A Mn–vacancy defect pair (MnGa–VGa) in GaN (charge +1, spin 2, about C1 symmetry, nucleus: Ga with 4 N at 1.93 to 1.94 Å, 4.53 Å from the atom with the most spin) was studied in DD-PBE0 on HSE06 geometries (remark: a state with opposed spins is lower; the ground state is unsure; the isotropic part lacks core polarization), where its isotropic ⁶⁹Ga hyperfine coupling a equals -24.3 MHz and its axial ⁶⁹Ga hyperfine coupling b (A∥ = a + 2b) equals -0.34 MHz.